r²SCAN+rVV10 gives the TaS5(001) surface (P2_1/m) a work function of 4.94 eV. DFT-r2SCAN gives tetragonal SrSnO3 (I4/mcm) a density of 6.37 g/cm³, an energy above competing phases of 7 meV/atom and a cohesive energy of 5.16 eV/atom. Experiment gives SrSnO3 (perovskite, Pnma) a density of 6.434 g/cm³ (from unit-cell volume). DFT-r2SCAN gives LaCoN3 (P2_1/m) (remark: with most of the surface rearranged) a mean surface energy of the equilibrium shape of 0.33 J/m², a share of the equilibrium shape on its main form of face of 37 %, a flatness of the equilibrium shape of 1.238, an elongation of the equilibrium shape of 1.15, a sphericity of the equilibrium shape of 0.84 and a formation energy of a 5 nm particle of -0.371 eV per atom. HSE06+D3 gives GaAl3N4 (Pm) a formation energy of -1.36 eV/atom. r²SCAN+rVV10 predicts that Bi4Te5S (Cm) has a volume of 33.6 Å³/atom. DFT-r2SCAN gives Ti11RhB24 (R-3m) a volume of 8.5 Å³/atom. r²SCAN+U predicts that a neutral v_Zn center in lyonsite-type Li2Zn2Mo3O12 has a change of the net moment by a vacancy of 1.86 μB. a calculation of effective masses (r²SCAN on HSE06+D3's structure, without spin-orbit coupling) gives wurtzite-stannite Cu2CdSiS4 a density-of-states mass of the electrons of 0.25 mₑ, a density-of-states mass of the holes of 1.32 mₑ, a mean hole mass of 1.14 mₑ, an electrons' least distance to the next band, among the states near their edge of 0.58 eV, an electron mass in the lightest direction of 0.21 mₑ and an electron mass in the heaviest direction of 0.33 mₑ.